DFT results

rev-vdW-DF2//r²SCAN+rVV10 run on diamond(100)-(2×1), with one H on each dimer atom, etch step (*C)2(*CH)CH + CF3(g) → (*C)2(*CH)C• + CHF3(g) (CF3• taking H), 1.01 nm² supercell (remark: not checked against measurements) finished: initial-state adsorption energy E_ad (negative for binding) = -0.16 eV, ΔE (separated reactants → separated products) = -0.04 eV, ΔE_rxn from isolated reactants to adsorbed products (before desorption) = -0.33 eV, desorption energy E_des of the volatile product = 0.29 eV
rev-vdW-DF2//r²SCAN+rVV10 run on β-Si3N4(0001) with 6.0 NH2 and 6.0 NH per nm², etch step (*N)2SiF2 + PF5(g) → (*N)SiF3 + *N(PF4) (PF5 breaking the Si-N back bond; once the site has reacted with 1 HF; the site also has a dative bond to *NH2), 1.50 nm² cell (remark: not checked against measurements) finished: initial-state adsorption energy E_ad (negative for binding) = -0.15 eV, ΔE (separated reactants → product) = 0.58 eV